Crystal & Space group & System & Method & Cleavage energy [J/m²] \\
\hline
ordered W₀.₅Mo₀.₅S₂ & Cm, No. 8 & isolated sheet, layer count 1 & r2SCAN+D3(BJ) & 0.45 \\
NbWS₂Se₂ & Pm, No. 6 & isolated sheet, layer count 1 & PBE+D3(BJ) & 0.60 \\
SiH & P3̄m1, No. 164 & isolated sheet, layer count 1 & r2SCAN+D3(BJ) & 0.16 \\
Sb2Te3 & R-3m & sheet, 1 layer & PBE+D3(BJ) & 0.48 \\